Calculations on a threefold-coordinated Si atom with one dangling bond and three O neighbours, near the interface between SiO2 and Si(110) (4.3 Å into the amorphous SiO2 from interface 2, total charge 0, reaction: Si• + HCl → Si-Cl + H) with hybrid DFT (HSE06) (remark: one path at one site in one model; the path dips below its end; not checked against measurements) yield a relative energy of the final state (zero: separated neutral dangling bond and HCl gas molecule) of 0.02 eV.